Computed values

Q: What does HSE06 on r2SCAN geometries give for an In atom (neighbours O at 2.06, 2.19, 2.24 and 2.32 Å; H at 1.73 Å; nearest metal Zn at 2.94 Å; 1.73 Å from the defect) at an O vacancy holding one H (charge +1; as H on metal; the missing O was bonded to 3 Ga and 1 Zn; nearest metals Ga at 2.1 Å, Zn at 2.2 Å, Ga at 2.4 Å, Ga at 2.5 Å and Ga at 3.1 Å) in low-density amorphous structure of InGaZnO₄ at 5.53 grams per cubic centimetre (remark: such values missed their lab check, which had only other elements; a learned potential made the glass; the structure isn't a minimum in HSE06)?
A: The quadrupole coupling C_Q of ¹¹⁵In is -329 MHz and the field-gradient asymmetry η is 0.61.